NaSbBr4 (space group Pnna) by r2SCAN+rVV10 with independent particles and HSE06's gap, at 589 nm => refractive-index anisotropy Δn at 589 nm (when below the direct energy gap) 0.100, sub-direct-gap refractive index n(589 nm) 2.31
SnC2O4 (space group C2/c) by r2SCAN+rVV10 with independent particles and HSE06's gap, at 589 nm => refractive-index anisotropy Δn at 589 nm (when below the direct energy gap) 0.146, sub-direct-gap refractive index n(589 nm) 1.90